Simulation summary

| crystal | symmetry | functional | result |
|---|---|---|---|
| CrV₂AsSe₂ | Cmcm | r2SCAN | largest site-resolved magnetic moment 2.89 μB; spontaneous magnetization 0.00 T; absolute spin polarisation at the Fermi level 0.0 %; FM stabilisation energy against the most favourable competing order -126 meV per magnetic atom |
| KCu₂ClF₅ | Cc | r2SCAN+rVV10 | largest site-resolved magnetic moment 0.93 μB; spontaneous magnetization 0.00 T; FM stabilisation energy against the most favourable competing order -48 meV per magnetic atom |